[r2SCAN ΔSCF] a-InGaZnO4 model prepared by cooling at 270 K/ps, O atom (neighbours Ga at 1.78 Å (which has 4 O), Ga at 1.79 Å (4 O); 3.39 Å from the defect) at interstitial H (charge -1; as H on metal; nearest metals Zn at 1.6 Å, Zn at 1.8 Å, In at 2.7 Å, Zn at 3.2 Å and Zn at 3.6 Å) (remark: not checked against measurements; a learned potential made the glass; the structure isn't a minimum in HSE06; usually not the lowest form at this charge; without the cell's charged background, about 0.2 eV higher per unit of positive charge): O 1s core-level binding energy shift relative to the O average in the defect-free film = -0.49 eV